{"compound": "TlPuVCl6", "space_group": "P-31c", "method": "r²SCAN+U+rVV10", "calculated energy band gap [eV]": 1.14}
{"compound": "RbOsSbO6", "space_group": "Imma", "method": "HSE06 hybrid DFT", "calculated energy band gap [eV]": 1.02}
{"compound": "Sr3CaAs2N", "space_group": "Immm", "method": "r²SCAN+rVV10", "calculated energy band gap [eV]": 0.00}
{"compound": "CrRh2S4", "space_group": "P4122", "method": "HSE06 hybrid DFT", "calculated energy band gap [eV]": 0.18}